Calculated properties

1. InMe3 adsorbed on bare zinc-blende ZnS(110), coverage 0.82 per nm², intact: ωB97M-V//r2SCAN+rVV10 (remark: the same calculation in r2SCAN+rVV10 missed its lab check) adsorption energy, defined as E(adsorbate/surface) − E(surface) − E(free adsorbate) -1.12 eV
2. tetragonal F$_2$Mg, Au$_{\mathrm{Mg}}$ defect: r2SCAN with HSE06 band edges (remark: such peaks were too low in GaN; this method missed its lab check on levels) vertical emission energy for radiative hole capture by the -1 state 3.77 eV
3. Sb$_2$Te$_3$, knocked-on tellurium atom, tetradymite structure, bonded to 3 Sb, 140-atom cell at 0 K, at r2SCAN+rVV10's lattice, kicked along [0.68 -1 0.32 0.05], 28° from pointing at a bonded neighbour, on a line that passes 1.2 Å from the Te atom 4.1 Å ahead: r2SCAN molecular dynamics (remark: not checked against measurements; from the kinematics of one head-on collision with a free atom) E$_{min}$ of H ions to transfer E$_d$ (any surviving defect) 579 eV, E$_{min}$ of He ions to transfer E$_d$ (any surviving defect) 153 eV, E$_{min}$ of B ions to transfer E$_d$ (any surviving defect) 62.5 eV, E$_{min}$ of F ions to transfer E$_d$ (any surviving defect) 39.9 eV, E$_{min}$ of Ar ions to transfer E$_d$ (any surviving defect) 24.8 eV, E$_{min}$ of As ions to transfer E$_d$ (any surviving defect) 19.3 eV
4. bare (0001)-oriented β-Si$_3$N$_4$ surface, surface Si atom (bonded to 3 N, and to N of the adsorbate; 0.3 Å below the adsorbate-free surface's top heavy atom; one of 2 alike) beside intact adsorbed SiMe2(NMe2)2, coverage 0.67 per nm²: r2SCAN on r2SCAN+rVV10 geometries (remark: the surface is metastable, as it has a lower form; at best metastable, as a reacted form is lower) initial-state Bader charge of Si (no core hole) 3.02 e, Bader charge on Si in the core-hole state, including the charge of the hole 2.87 e